First-principles data

r²SCAN run on tetragonal LiNaAl2Se4 (No. 121), in the LiAgAl2Se4 lattice finished: elastic Debye temperature = 208.6 K